| crystal | space group | functional | result |
|---|---|---|---|
| In2HSe3I | Cm | r2SCAN+rVV10 | average volume per atom 28.6 A^3/atom |
| La3BN3Cl3 | P63/m | a learned potential, which relaxed it where DFT didn't | volume of the structure optimised with an ML potential alone 18.44 A^3/atom; formation energy from geometry optimization with a machine learning interatomic potential alone -1.885 eV atom⁻¹; ML-potential energy above competing phases at the potential's own optimised structure 209 meV/atom |